Relaxed structures from a DFT study of interstitial O near the interface of amorphous HfO2 on amorphous In2O3

They can include metastable forms and reference structures, such as a clean host or a free molecule. Learned potentials proposed many of the starting structures, and made any amorphous part.

A periodic cell (Hf40In52O159), relaxed in r2SCAN:
251
Lattice="11 0 0 0 11 0 0 0 26.2338" pbc="T T T"
O 7.774 3.699 0.012
O 5.963 9.789 0.146
O 9.669 7.079 0.246
Hf 7.813 7.952 0.249
O 0.003 4.545 0.426
Hf 5.812 5.335 0.372
In 1.882 5.587 0.437
O 4.028 6.241 0.477
In 9.78 0.202 0.635
O 1.029 0.839 0.558
O 7.696 0.975 0.782
O 5.857 8.558 0.925
O 2.699 3.637 0.98
O 2.74 9.754 1.065
In 0.749 2.879 1.424
In 3.754 8.034 1.43
In 5.684 0.427 1.473
O 3.752 1.295 1.606
O 7.105 6.538 1.567
O 8.684 9.333 1.628
O 9.906 1.943 1.918
In 10.816 8.28 1.857
O 1.729 7.229 2.015
In 7.928 2.801 2.103
O 5.54 4.518 2.176
In 2.109 0.154 2.467
O 6.087 2.024 2.752
In 4.151 3.045 2.761
O 1.025 4.757 2.932
O 0.239 10.114 3.055
O 1.373 1.945 3.303
O 8.25 4.522 3.286
In 7.473 9.209 3.28
O 5.636 10.227 3.295
O 4.304 7.406 3.396
In 6.506 5.852 3.487
In 10.157 5.293 3.655
O 10.136 7.408 3.692
In 2.365 6.348 3.832
In 10.302 1.383 3.941
O 8.267 1.849 4.144
O 3.48 4.471 4.238
O 7.192 7.56 4.402
O 2.696 10.512 4.497
In 6.34 0.892 4.639
O 4.315 1.965 4.699
In 1.557 3.57 4.715
O 10.431 3.37 4.786
In 4.266 8.998 4.827
In 0.812 9.529 5.038
O 7.897 10.307 4.988
O 2.264 7.99 5.259
In 8.291 3.561 5.459
O 6.396 4.998 5.46
O 1.256 5.555 5.604
In 8.942 7.527 5.598
O 10.753 0.411 5.699
O 9.243 5.495 5.692
In 4.798 3.674 5.861
In 3.199 0.819 6.16
O 6.687 2.377 6.237
O 5.102 10.653 6.187
O 1.839 2.513 6.474
O 10.38 8.838 6.462
O 4.626 7.882 6.631
In 9.016 10.51 6.675
In 2.627 6.697 7.008
In 10.735 4.936 7.065
In 6.017 6.307 7.176
O 7.585 7.853 7.169
O 4.174 5.164 7.272
O 9.634 3.08 7.43
In 0.322 1.566 7.549
O 4.21 2.295 7.506
O 1.887 10.85 7.621
In 6.011 1.34 7.901
In 5.735 9.302 7.87
O 7.415 10.741 8.083
O 1.57 4.996 8.154
O 10.103 6.469 8.348
O 10.131 0.074 8.4
In 2.963 3.579 8.566
O 7.285 5.124 8.607
O 1.718 7.676 8.588
In 0.381 9.238 8.588
O 4.713 10.912 9.027
In 8.274 7.153 9.085
O 5.951 7.622 9.113
In 8.691 3.469 9.334
O 1.504 2.129 9.377
In 2.666 0.311 9.606
O 6.629 2.356 9.625
In 0.725 6.044 9.739
O 9.56 8.849 9.695
O 10.453 4.335 9.958
In 8.623 10.789 9.998
O 4.042 4.162 10.205
In 6.033 4.461 10.188
O 1.341 9.962 10.448
O 9.328 1.786 10.63
In 5.578 0.783 10.879
O 6.685 9.983 10.857
In 0.347 2.868 11.085
O 7.921 7.289 11.186
In 5.686 7.988 11.171
O 3.6 1.101 11.344
O 7.838 4.253 11.293
O 3.572 7.428 11.258
O 1.664 4.732 11.525
O 0.462 7.15 11.459
O 5.735 5.882 11.74
In 9.686 8.263 11.811
In 1.996 8.597 11.876
In 3.652 5.417 11.961
O 9.038 10.284 12.062
In 8.276 2.578 12.419
O 6.724 1.186 12.514
O 0.966 1.6 12.743
In 7.676 5.844 12.746
O 10.226 3.681 12.858
In 3.046 2.235 13.02
In 0.223 5.508 12.954
O 4.441 3.709 13.121
O 5.829 8.672 13.193
In 7.197 10.25 13.223
In 10.49 0.002 13.327
O 0.204 9.054 13.291
O 9.499 6.793 13.409
O 3.122 9.098 13.554
O 9.267 1.581 14.011
O 7.203 3.528 14.149
O 1.58 3.972 14.225
O 3.98 6.105 14.16
O 3.652 1.039 14.6
Hf 0.121 2.675 14.6
O 6.716 6.054 14.579
O 0.785 6.475 14.733
Hf 4.523 8.118 14.717
O 8.739 9.315 14.676
Hf 5.391 4.355 14.798
In 2.246 10.463 14.825
O 6.893 0.383 15.141
O 0.499 0.571 15.135
Hf 10.444 8.055 15.122
Hf 2.426 5.539 15.516
Hf 7.931 2.245 15.596
O 9.681 3.676 15.629
O 1.2 8.864 15.714
O 6.167 8.461 15.849
O 3.585 3.89 15.925
O 3.862 9.787 16.08
Hf 4.929 0.652 16.187
O 5.896 2.642 16.24
O 9.238 6.574 16.262
O 3.338 7.213 16.329
Hf 7.15 6.873 16.439
Hf 8.085 10.114 16.476
O 9.13 0.878 16.584
O 0.881 2.476 16.6
O 5.694 5.397 16.702
O 10.061 9.441 16.893
Hf 9.399 4.775 17.27
Hf 0.076 0.788 17.396
O 1.718 5.089 17.357
Hf 2.27 8.556 17.375
O 8.037 3.272 17.451
O 6.254 10.757 17.474
O 3.662 1.21 17.618
Hf 2.562 3.158 17.637
O 7.86 8.41 17.745
O 1.524 10.455 17.862
Hf 6.239 4.022 17.988
O 0.652 7.521 18.112
O 7.653 5.651 18.23
O 4.394 3.487 18.54
O 10.596 4.482 18.785
Hf 9.913 8.652 18.789
O 8.485 10.417 18.815
O 1.488 1.708 18.946
O 10.072 1.584 19.046
Hf 6.58 9.706 19.115
O 3.175 9.092 19.178
Hf 1.201 5.855 19.349
O 5.845 7.869 19.324
Hf 2.925 0.195 19.353
O 3.136 6.315 19.532
O 2.122 3.927 19.625
O 9.06 7.223 19.892
O 4.973 10.754 19.896
Hf 0.228 2.956 20.123
O 6.146 4.482 20.069
Hf 7.153 6.422 20.19
O 10.504 9.92 20.234
Hf 8.946 0.608 20.438
Hf 4.097 3.698 20.51
Hf 4.028 7.711 20.465
O 7.217 1.823 20.588
O 0.517 7.433 20.63
O 3.667 1.739 20.761
O 7.199 10.257 21.06
O 0.282 4.926 21.184
O 1.915 10.788 21.19
O 8.443 5.147 21.258
O 9.579 2.499 21.365
O 5.481 6.685 21.441
Hf 5.641 0.806 21.514
Hf 0.854 9.115 21.698
Hf 7.457 3.518 21.829
Hf 9.912 6.542 21.82
O 1.083 2.488 21.978
O 3.195 4.741 21.962
O 7.812 7.601 21.997
O 2.8 8.123 22.007
O 5.378 2.871 22.138
O 9.332 0.127 22.391
O 10.034 8.529 22.614
O 4.237 10.963 22.679
Hf 2.457 1.099 22.787
Hf 8.065 9.555 22.902
Hf 1.334 4.45 23
O 6.449 4.833 23.137
O 0.719 6.493 23.179
Hf 10.213 1.803 23.306
Hf 6.426 6.862 23.333
O 6.776 0.378 23.507
O 8.207 2.84 23.552
Hf 4.452 4.419 23.603
O 6.141 8.891 23.587
O 0.807 0.622 23.832
O 2.988 2.85 23.783
O 4.511 6.476 23.847
O 1.171 9.063 23.802
O 9.316 6.246 23.879
O 10.787 3.655 24.022
Hf 2.64 7.345 23.963
O 2.515 5.228 24.504
Hf 4.998 10.364 24.462
Hf 10.525 7.851 24.652
O 3.135 0.478 24.823
O 8.605 8.902 24.781
O 3.54 8.944 24.924
O 9.311 1.124 25.036
Hf 7.391 1.815 25.113
In 9.421 4.748 25.342
O 6.88 6.552 25.304
O 5.066 3.815 25.442
Hf 1.747 10.169 25.505
O 5.472 1.132 25.591
O 1.345 7.364 25.61
In 3.566 2.267 25.855
O 10.883 9.484 26.227

A periodic cell (Hf40In52O159, charge +1, net moment 1 μB), relaxed in r2SCAN:
251
Lattice="11 0 0 0 11 0 0 0 26.2338" pbc="T T T"
O 10.932 9.478 0.005
Hf 7.793 8.127 0.243
Hf 5.657 5.495 0.341
O 9.582 7.161 0.294
O 10.926 4.572 0.398
O 5.543 9.41 0.377
In 1.811 5.64 0.543
O 3.919 6.355 0.529
O 1.053 0.946 0.558
In 10.034 0.225 0.712
O 7.695 0.452 0.751
O 2.665 3.688 1.004
O 2.751 9.826 1.079
In 0.664 2.95 1.438
In 3.959 8.2 1.414
In 5.373 0.22 1.465
O 6.567 7.106 1.576
O 3.652 1.37 1.653
O 8.73 9.245 1.743
O 9.711 1.956 1.91
In 10.799 8.281 1.88
O 1.731 7.329 2.022
In 7.808 3.131 2.109
O 5.715 4.536 2.127
In 2.026 0.221 2.473
O 6.151 1.878 2.468
In 4.215 3.129 2.681
O 0.994 4.845 2.877
O 8.285 4.987 2.919
O 0.187 10.179 2.978
O 1.204 1.999 3.288
O 4.322 7.478 3.407
In 7.497 9.329 3.351
O 5.585 10.211 3.36
In 6.463 6.081 3.459
In 10.146 5.402 3.667
In 2.361 6.452 3.812
O 10.274 7.524 3.839
In 10.108 1.549 3.977
O 8.11 2.309 4.12
O 3.486 4.535 4.153
O 7.263 7.689 4.479
O 2.642 10.606 4.49
In 6.329 1.055 4.57
O 4.384 2.064 4.606
In 1.545 3.634 4.639
O 10.402 3.51 4.797
In 4.232 9.092 4.847
O 8.005 10.678 4.844
In 0.743 9.581 4.969
O 2.252 8.084 5.253
O 6.39 5.097 5.401
O 1.288 5.611 5.572
O 10.681 0.515 5.659
In 8.232 3.706 5.682
O 9.22 5.559 5.707
In 8.998 7.58 5.678
In 4.775 3.774 5.826
In 3.187 0.895 6.133
O 5.087 10.753 6.182
O 6.639 2.463 6.284
O 1.813 2.565 6.396
O 10.37 8.964 6.48
O 4.618 7.968 6.634
In 8.975 10.6 6.677
In 10.773 4.968 7.025
In 2.625 6.778 6.995
O 4.173 5.247 7.239
In 6.009 6.393 7.176
O 7.588 7.947 7.188
O 9.612 3.148 7.435
In 0.329 1.608 7.522
O 4.171 2.375 7.454
O 1.87 10.93 7.619
In 5.958 1.397 7.909
In 5.703 9.373 7.905
O 1.575 5.052 8.135
O 7.385 10.801 8.069
O 10.094 6.503 8.293
O 10.108 0.151 8.399
In 2.96 3.639 8.57
O 7.287 5.164 8.577
O 1.694 7.735 8.57
In 0.38 9.321 8.582
O 4.683 10.981 9.032
In 8.28 7.199 9.08
O 5.932 7.658 9.101
O 1.491 2.195 9.355
In 8.697 3.508 9.367
In 2.644 0.377 9.625
O 6.611 2.397 9.631
In 0.708 6.096 9.711
O 9.565 8.893 9.684
O 10.455 4.387 9.977
In 8.607 10.827 10.003
O 4.05 4.219 10.187
In 6.041 4.503 10.177
O 1.339 10.002 10.451
O 9.323 1.822 10.64
O 6.66 10.017 10.827
In 5.563 0.831 10.904
In 0.352 2.9 11.096
O 7.924 7.323 11.17
O 3.566 7.441 11.241
In 5.671 8.018 11.164
O 7.835 4.279 11.306
O 3.584 1.165 11.356
O 0.462 7.169 11.446
O 1.671 4.744 11.534
O 5.737 5.917 11.728
In 9.693 8.286 11.804
In 1.999 8.616 11.866
In 3.658 5.432 11.97
O 9.03 10.297 12.06
In 8.28 2.601 12.444
O 6.74 1.191 12.521
O 0.951 1.598 12.738
In 7.666 5.889 12.738
O 10.231 3.69 12.879
In 0.221 5.519 12.938
In 3.026 2.268 13.07
O 4.468 3.71 13.112
O 5.84 8.672 13.193
In 7.201 10.254 13.232
In 10.499 0.005 13.316
O 0.21 9.056 13.287
O 9.502 6.804 13.399
O 3.131 9.081 13.551
O 9.274 1.573 14.022
O 7.212 3.495 14.181
O 1.62 3.915 14.22
O 3.974 6.091 14.157
O 3.654 1.022 14.612
Hf 0.124 2.659 14.612
O 6.712 6.03 14.577
O 0.781 6.427 14.742
Hf 4.53 8.099 14.72
O 8.742 9.293 14.674
Hf 5.408 4.323 14.803
In 2.25 10.437 14.826
O 0.506 0.551 15.137
Hf 10.442 8.031 15.119
O 6.898 0.355 15.153
Hf 2.437 5.505 15.519
Hf 7.943 2.21 15.62
O 9.691 3.647 15.658
O 1.203 8.829 15.709
O 3.601 3.855 15.933
O 6.181 8.429 15.852
O 3.868 9.754 16.079
Hf 4.933 0.62 16.194
O 5.907 2.605 16.264
O 9.235 6.538 16.271
O 3.348 7.18 16.333
Hf 7.152 6.834 16.446
Hf 8.084 10.072 16.479
O 9.14 0.831 16.594
O 0.895 2.445 16.614
O 5.705 5.357 16.708
O 10.056 9.378 16.892
Hf 9.403 4.743 17.296
Hf 0.09 0.753 17.397
O 1.747 5.048 17.371
Hf 2.266 8.516 17.375
O 8.049 3.232 17.478
O 6.253 10.713 17.483
O 3.67 1.162 17.636
Hf 2.582 3.11 17.643
O 7.852 8.365 17.763
O 1.531 10.411 17.865
Hf 6.245 3.98 17.997
O 0.661 7.471 18.122
O 7.651 5.611 18.249
O 4.409 3.429 18.564
O 10.616 4.432 18.8
Hf 9.906 8.594 18.785
O 8.487 10.37 18.821
O 1.499 1.653 18.96
O 10.081 1.532 19.055
Hf 6.578 9.654 19.116
O 3.16 9.02 19.2
Hf 1.232 5.796 19.35
Hf 2.928 0.133 19.365
O 5.851 7.809 19.364
O 2.138 3.864 19.643
O 3.176 6.227 19.569
O 9.074 7.154 19.903
O 4.967 10.685 19.92
Hf 0.244 2.896 20.135
O 6.15 4.433 20.096
Hf 7.153 6.368 20.214
O 10.508 9.852 20.237
Hf 8.959 0.553 20.441
Hf 4.101 3.649 20.529
Hf 4.042 7.646 20.491
O 7.222 1.755 20.61
O 0.547 7.349 20.64
O 3.67 1.677 20.809
O 7.205 10.188 21.059
O 0.303 4.85 21.202
O 1.932 10.72 21.211
O 8.447 5.078 21.272
O 9.6 2.429 21.38
Hf 5.635 0.742 21.543
O 5.488 6.633 21.515
Hf 0.867 9.041 21.693
Hf 7.46 3.449 21.833
Hf 9.937 6.455 21.804
O 1.093 2.403 22.004
O 3.215 4.703 21.992
O 7.804 7.541 21.996
O 2.807 8.032 22.035
O 5.386 2.828 22.16
O 9.35 0.057 22.41
O 10.041 8.437 22.581
O 4.262 10.871 22.74
Hf 2.51 1.03 22.796
Hf 8.089 9.466 22.847
Hf 1.353 4.383 23.022
O 6.492 4.759 23.207
O 0.699 6.405 23.204
Hf 10.27 1.716 23.304
Hf 6.493 6.781 23.39
O 6.744 0.348 23.454
O 8.221 2.724 23.545
Hf 4.47 4.373 23.627
O 6.213 8.826 23.716
O 3.002 2.802 23.798
O 1.142 8.972 23.793
O 0.86 0.531 23.856
O 9.281 6.16 23.875
O 10.797 3.567 24.025
O 4.58 6.42 23.981
Hf 2.635 7.262 23.98
O 2.523 5.183 24.515
Hf 10.508 7.755 24.649
Hf 5.034 10.284 24.565
O 8.659 8.805 24.7
O 3.179 0.451 24.877
O 3.483 8.911 24.884
Hf 7.442 1.631 25.04
O 9.395 1.093 25.113
In 9.36 4.596 25.266
O 6.972 6.511 25.4
O 4.985 3.881 25.53
Hf 1.774 10.107 25.451
O 1.312 7.315 25.61
O 5.499 1.095 25.674
In 3.517 2.28 25.874
O 7.562 10.507 25.995
O 7.816 3.445 26.196

A periodic cell (Hf40In52O159), relaxed in r2SCAN:
251
Lattice="11 0 0 0 11 0 0 0 26.2338" pbc="T T T"
Hf 7.712 8.261 0.228
Hf 5.635 5.526 0.348
O 9.533 7.22 0.304
O 10.909 4.555 0.391
O 5.558 9.38 0.394
O 3.887 6.373 0.537
O 1.018 0.898 0.563
In 1.784 5.638 0.579
In 9.923 0.209 0.687
O 7.647 0.521 0.795
O 2.66 3.666 0.994
O 2.68 9.773 1.076
In 5.505 0.25 1.438
In 0.664 2.907 1.392
In 4.001 8.234 1.401
O 3.697 1.324 1.629
O 6.565 7.139 1.602
O 8.709 9.281 1.77
O 9.744 1.969 1.915
In 10.753 8.289 1.865
O 1.66 7.317 2.038
In 7.837 3.083 2.098
O 5.675 4.571 2.125
In 2.036 0.203 2.453
O 6.127 1.944 2.527
In 4.212 3.108 2.675
O 0.998 4.832 2.868
O 8.273 4.919 2.984
O 0.177 10.181 2.999
O 1.242 1.992 3.274
O 4.289 7.499 3.401
In 7.469 9.289 3.369
O 5.584 10.224 3.356
In 6.469 6.057 3.451
In 10.153 5.396 3.655
In 2.357 6.458 3.801
O 10.23 7.518 3.842
In 10.16 1.526 3.959
O 8.149 2.225 4.127
O 3.489 4.531 4.149
O 7.227 7.658 4.51
O 2.636 10.596 4.493
In 6.325 1.039 4.572
O 4.36 2.048 4.624
In 1.558 3.628 4.623
O 10.416 3.5 4.796
In 4.221 9.093 4.843
O 7.954 10.609 4.896
In 0.736 9.566 4.964
O 2.241 8.078 5.266
O 6.387 5.079 5.405
In 8.24 3.684 5.631
O 1.291 5.604 5.566
O 10.683 0.505 5.669
O 9.216 5.545 5.704
In 8.99 7.569 5.677
In 4.771 3.762 5.821
In 3.178 0.892 6.127
O 5.076 10.743 6.199
O 6.641 2.455 6.274
O 1.81 2.569 6.399
O 10.37 8.952 6.49
O 4.615 7.957 6.629
In 8.976 10.592 6.681
In 10.773 4.953 7.004
In 2.621 6.769 6.99
O 4.17 5.237 7.24
In 6.011 6.383 7.161
O 7.587 7.937 7.195
O 9.615 3.138 7.436
In 0.324 1.607 7.519
O 4.17 2.365 7.462
O 1.869 10.929 7.627
In 5.959 1.388 7.901
In 5.702 9.364 7.896
O 1.566 5.043 8.133
O 7.385 10.794 8.083
O 10.086 6.482 8.287
O 10.109 0.146 8.403
In 2.959 3.637 8.564
O 7.284 5.163 8.583
O 1.692 7.726 8.57
In 0.384 9.32 8.575
O 4.686 10.973 9.041
In 8.279 7.19 9.079
O 5.926 7.658 9.103
O 1.49 2.194 9.358
In 8.698 3.509 9.359
In 2.646 0.378 9.624
O 6.609 2.393 9.625
In 0.696 6.093 9.701
O 9.57 8.884 9.684
O 10.447 4.389 9.999
In 8.609 10.821 10.002
O 4.046 4.216 10.186
In 6.037 4.497 10.175
O 1.343 9.999 10.45
O 9.322 1.821 10.638
O 6.664 10.014 10.845
In 5.566 0.83 10.9
In 0.352 2.895 11.097
O 7.925 7.319 11.17
O 3.567 7.438 11.243
In 5.672 8.016 11.163
O 7.831 4.274 11.306
O 3.586 1.166 11.358
O 0.465 7.162 11.443
O 1.675 4.734 11.541
O 5.737 5.914 11.726
In 9.696 8.281 11.803
In 1.999 8.612 11.864
In 3.659 5.429 11.969
O 9.036 10.294 12.058
In 8.283 2.599 12.442
O 6.741 1.192 12.519
O 0.952 1.593 12.739
In 7.667 5.884 12.737
O 10.233 3.686 12.883
In 0.222 5.516 12.936
In 3.026 2.269 13.07
O 4.473 3.707 13.112
O 5.843 8.666 13.193
In 7.203 10.253 13.227
O 0.215 9.049 13.286
In 10.499 10.997 13.324
O 9.504 6.8 13.396
O 3.135 9.081 13.548
O 9.277 1.569 14.02
O 7.218 3.493 14.18
O 1.624 3.908 14.222
O 3.977 6.09 14.155
O 3.658 1.021 14.609
Hf 0.127 2.655 14.614
O 6.716 6.027 14.577
O 0.785 6.423 14.74
Hf 4.532 8.097 14.719
O 8.754 9.296 14.671
Hf 5.412 4.32 14.805
In 2.256 10.435 14.828
O 6.906 0.352 15.149
O 0.511 0.546 15.137
Hf 10.448 8.03 15.125
Hf 2.441 5.502 15.52
Hf 7.947 2.207 15.619
O 9.694 3.643 15.658
O 1.212 8.827 15.709
O 6.183 8.425 15.848
O 3.608 3.855 15.93
O 3.875 9.752 16.075
Hf 4.937 0.62 16.195
O 5.911 2.603 16.258
O 9.238 6.536 16.264
O 3.351 7.179 16.331
Hf 7.157 6.834 16.449
Hf 8.094 10.072 16.481
O 9.15 0.831 16.59
O 0.903 2.442 16.611
O 5.709 5.356 16.707
O 10.061 9.368 16.891
Hf 9.403 4.743 17.297
Hf 0.099 0.755 17.402
O 1.753 5.047 17.367
Hf 2.273 8.512 17.382
O 8.05 3.228 17.477
O 6.262 10.718 17.479
O 3.675 1.159 17.632
Hf 2.587 3.111 17.648
O 7.854 8.366 17.755
O 1.533 10.407 17.869
Hf 6.251 3.982 18.001
O 0.665 7.47 18.115
O 7.657 5.611 18.246
O 4.417 3.423 18.56
O 10.623 4.431 18.786
Hf 9.918 8.598 18.798
O 8.498 10.37 18.812
O 10.09 1.534 19.049
O 1.509 1.655 18.956
Hf 6.584 9.652 19.111
O 3.175 9.025 19.194
Hf 2.937 0.13 19.375
Hf 1.233 5.801 19.353
O 5.854 7.811 19.36
O 2.15 3.87 19.636
O 3.169 6.252 19.559
O 9.07 7.162 19.896
O 4.976 10.682 19.922
Hf 0.253 2.901 20.135
O 6.147 4.44 20.089
Hf 7.149 6.37 20.228
O 10.51 9.864 20.245
Hf 8.968 0.558 20.442
Hf 4.117 3.641 20.532
Hf 4.045 7.652 20.505
O 7.231 1.76 20.61
O 0.539 7.366 20.63
O 3.681 1.673 20.804
O 7.219 10.191 21.038
O 0.312 4.862 21.179
O 1.943 10.715 21.209
O 8.454 5.074 21.262
O 9.611 2.434 21.369
Hf 5.649 0.741 21.55
O 5.488 6.638 21.514
Hf 0.869 9.042 21.714
Hf 7.472 3.448 21.849
Hf 9.933 6.462 21.813
O 1.115 2.414 21.989
O 3.233 4.707 21.977
O 7.804 7.531 21.986
O 2.801 8.032 22.042
O 5.399 2.83 22.153
O 9.35 0.069 22.416
O 10.036 8.44 22.577
O 4.271 10.883 22.747
Hf 2.523 1.035 22.801
Hf 8.08 9.475 22.835
Hf 1.367 4.402 23.006
O 6.496 4.772 23.206
O 0.691 6.407 23.189
Hf 10.289 1.731 23.304
O 6.768 0.338 23.429
Hf 6.507 6.795 23.412
O 8.226 2.726 23.548
Hf 4.475 4.387 23.631
O 6.174 8.837 23.66
O 0.865 0.527 23.83
O 3.023 2.804 23.793
O 1.132 8.962 23.808
O 9.265 6.137 23.876
O 10.813 3.595 23.988
O 4.58 6.43 23.978
Hf 2.622 7.269 24.003
O 2.528 5.189 24.5
O 8.594 8.733 24.642
Hf 5.031 10.27 24.576
Hf 10.472 7.746 24.673
O 3.165 0.447 24.878
O 3.477 8.913 24.897
O 9.496 1.249 25.136
Hf 7.479 1.567 25.053
In 9.347 4.546 25.246
O 6.928 6.581 25.42
O 4.978 3.907 25.537
Hf 1.743 10.119 25.468
O 5.499 1.091 25.629
O 1.28 7.287 25.614
In 3.552 2.269 25.871
O 7.738 10.541 25.903
O 7.799 3.439 26.202
O 10.879 9.488 26.201

A periodic cell (Hf40In52O159, charge +2), relaxed in r2SCAN:
251
Lattice="11 0 0 0 11 0 0 0 26.2338" pbc="T T T"
Hf 7.705 8.308 0.23
Hf 5.602 5.549 0.331
O 9.521 7.239 0.303
O 5.627 9.441 0.35
O 10.93 4.558 0.395
O 3.865 6.423 0.546
O 1.06 0.877 0.576
In 1.789 5.651 0.568
In 9.949 0.24 0.665
O 7.673 0.573 0.806
O 2.677 3.683 0.998
O 2.716 9.699 1.134
In 5.539 0.298 1.425
In 0.692 2.909 1.397
In 4.194 8.262 1.432
O 3.709 1.327 1.623
O 6.475 7.233 1.622
O 8.692 9.289 1.787
O 9.779 1.985 1.909
In 10.706 8.309 1.887
In 7.868 3.092 2.09
O 5.657 4.606 2.106
O 1.539 7.249 2.067
In 2.066 0.186 2.47
O 6.137 1.984 2.532
In 4.215 3.12 2.673
O 0.992 4.817 2.886
O 8.272 4.94 2.967
O 0.18 10.191 3.014
O 1.269 1.989 3.279
O 5.566 10.222 3.319
In 6.46 6.055 3.445
O 4.268 7.497 3.425
In 7.443 9.278 3.377
In 10.15 5.404 3.661
In 2.364 6.463 3.81
In 10.183 1.514 3.949
O 10.191 7.525 3.857
O 8.174 2.218 4.115
O 3.492 4.532 4.154
O 7.184 7.652 4.525
O 2.635 10.588 4.503
In 6.331 1.043 4.557
O 4.361 2.041 4.618
In 1.572 3.619 4.634
O 10.428 3.499 4.799
In 4.209 9.09 4.855
O 7.928 10.596 4.908
In 0.729 9.563 4.979
O 2.229 8.074 5.282
O 6.392 5.061 5.396
In 8.246 3.674 5.625
O 1.3 5.598 5.571
O 10.677 0.496 5.671
O 9.216 5.543 5.716
In 8.965 7.568 5.663
In 4.777 3.749 5.819
In 3.181 0.887 6.121
O 5.083 10.727 6.191
O 6.651 2.44 6.261
O 1.815 2.57 6.414
O 10.356 8.935 6.504
O 4.606 7.936 6.633
In 8.97 10.587 6.68
In 10.783 4.938 6.99
In 2.629 6.75 6.992
In 6.013 6.366 7.138
O 4.175 5.217 7.248
O 7.581 7.918 7.198
O 9.621 3.133 7.437
In 0.321 1.595 7.514
O 4.179 2.345 7.456
O 1.866 10.91 7.605
In 5.969 1.364 7.876
In 5.702 9.349 7.873
O 1.56 5.019 8.138
O 7.391 10.772 8.109
O 10.082 6.414 8.347
O 10.11 0.137 8.401
In 2.952 3.606 8.549
O 7.281 5.158 8.58
O 1.662 7.686 8.569
In 0.374 9.305 8.557
O 4.696 10.954 9.025
In 8.262 7.18 9.082
O 5.925 7.657 9.1
In 8.686 3.499 9.347
O 1.48 2.169 9.36
In 2.648 0.352 9.59
O 6.609 2.385 9.6
In 0.724 6.043 9.734
O 9.561 8.866 9.676
O 10.43 4.368 10.03
In 8.634 10.817 9.998
In 6.017 4.48 10.147
O 4.029 4.172 10.189
O 1.341 9.977 10.408
O 9.314 1.819 10.633
In 5.56 0.839 10.859
O 6.624 9.999 10.908
In 0.341 2.835 11.104
In 5.651 8.003 11.143
O 7.906 7.324 11.171
O 3.544 7.438 11.239
O 3.582 1.115 11.334
O 7.804 4.258 11.302
O 1.66 4.725 11.524
O 0.448 7.14 11.451
O 5.71 5.905 11.693
In 9.689 8.275 11.792
In 1.958 8.614 11.838
In 3.644 5.404 11.956
O 9.017 10.288 12.048
In 8.285 2.588 12.437
O 6.715 1.209 12.497
In 7.647 5.873 12.7
O 0.97 1.594 12.783
O 10.218 3.673 12.879
In 0.22 5.5 12.941
In 3.033 2.219 13.023
O 4.449 3.683 13.106
O 5.826 8.621 13.201
In 7.15 10.257 13.177
O 0.222 9.016 13.284
O 9.48 6.786 13.395
O 3.093 9.067 13.534
In 10.337 10.867 13.539
O 9.266 1.571 14.035
O 3.925 6.087 14.127
O 7.207 3.424 14.2
O 1.582 3.968 14.222
O 6.673 5.951 14.528
O 3.677 0.992 14.586
Hf 0.14 2.647 14.589
O 8.831 9.381 14.626
Hf 4.443 8.067 14.679
Hf 5.398 4.243 14.801
O 0.779 6.432 14.759
In 2.232 10.454 14.785
O 6.914 0.315 15.128
Hf 10.415 7.945 15.124
O 0.512 0.558 15.187
Hf 2.431 5.474 15.516
Hf 7.957 2.168 15.64
O 9.685 3.581 15.682
O 6.22 8.395 15.669
O 1.124 8.901 15.752
O 3.6 3.822 15.915
O 3.837 9.73 16.079
Hf 4.932 0.621 16.197
O 9.162 6.432 16.194
O 5.902 2.561 16.262
O 3.332 7.185 16.307
Hf 7.133 6.745 16.382
Hf 8.085 10.042 16.468
O 9.191 0.751 16.607
O 0.942 2.492 16.596
O 5.694 5.303 16.692
O 9.9 8.995 16.928
Hf 9.386 4.705 17.307
Hf 0.129 0.857 17.44
O 1.809 5.049 17.389
Hf 2.326 8.568 17.367
O 8.043 3.185 17.504
O 6.29 10.761 17.477
O 3.619 1.105 17.611
O 7.553 8.374 17.61
Hf 2.61 3.119 17.663
Hf 6.26 3.964 18.025
O 1.34 10.346 18.01
O 0.787 7.447 18.1
O 7.649 5.607 18.23
O 4.442 3.364 18.57
O 10.648 4.462 18.774
O 8.575 10.248 18.816
O 10.072 1.588 19.047
O 1.512 1.685 18.962
Hf 10.186 8.619 18.964
Hf 6.599 9.679 19.119
O 3.206 9.054 19.175
Hf 1.284 5.814 19.343
Hf 2.938 0.15 19.42
O 5.853 7.858 19.412
O 2.174 3.887 19.645
O 3.214 6.261 19.599
O 9.043 7.279 19.83
O 4.988 10.713 19.924
Hf 0.254 2.946 20.15
O 6.143 4.479 20.086
Hf 7.153 6.407 20.23
Hf 8.981 0.566 20.449
O 10.552 9.988 20.381
Hf 4.129 3.667 20.54
Hf 4.059 7.685 20.535
O 7.243 1.793 20.596
O 0.484 7.496 20.56
O 3.686 1.695 20.808
O 7.242 10.233 21.029
O 0.335 4.934 21.16
O 8.482 5.118 21.227
O 1.985 10.732 21.237
O 9.62 2.468 21.366
O 5.505 6.67 21.535
Hf 5.663 0.779 21.552
Hf 7.498 3.481 21.834
Hf 9.928 6.52 21.828
Hf 0.901 9.097 21.799
O 1.13 2.463 21.991
O 3.248 4.733 21.987
O 7.834 7.549 21.982
O 5.414 2.861 22.145
O 2.796 8.051 22.06
O 9.314 0.134 22.443
O 10.043 8.49 22.611
O 4.278 10.925 22.747
Hf 2.532 1.075 22.825
Hf 8.075 9.52 22.844
Hf 1.372 4.452 23
O 6.521 4.802 23.191
O 0.694 6.466 23.164
Hf 10.302 1.773 23.308
O 6.772 0.353 23.433
Hf 6.549 6.818 23.436
O 8.225 2.752 23.535
Hf 4.498 4.411 23.624
O 6.173 8.857 23.632
O 0.866 0.549 23.81
O 3.045 2.83 23.806
O 9.261 6.175 23.872
O 1.159 8.993 23.855
O 10.81 3.655 23.968
O 4.615 6.442 24.011
Hf 2.649 7.296 24.033
O 2.53 5.222 24.499
O 8.578 8.762 24.649
Hf 5.047 10.306 24.559
Hf 10.471 7.787 24.695
O 3.169 0.456 24.896
O 3.512 8.93 24.912
O 9.528 1.327 25.148
Hf 7.501 1.609 25.054
In 9.36 4.586 25.261
O 4.984 3.928 25.532
O 6.937 6.604 25.451
Hf 1.786 10.111 25.532
O 5.519 1.125 25.618
O 1.283 7.303 25.617
In 3.568 2.287 25.873
O 7.812 10.592 25.916
O 7.812 3.466 26.199
O 10.886 9.498 26.21
